First-principles data

the gas-phase reaction BCl2(dmae) → BCl2 + dmae, dmae: 2-dimethylaminoethoxo by PBE0-D3(BJ) → reactant B-O distance to the leaving group 1.409 Å, reactant B-N distance to the leaving group 1.662 Å, summed Wiberg-Mayer bond order to the departing ligand 1.59, total Bader charge of the departing ligand in the reactant complex -0.71 e, electronic dissociation energy to unrelaxed fragments 709 kJ/mol